First-principles data

CuMgSr (P4/nmm)
functional: PET-OMAD-S (machine-learned potential)
volume: 25.3 Å³ per atom

GaPtSr (P$\bar{6}$m2)
functional: PBEsol
volume: 23.6 Å³ per atom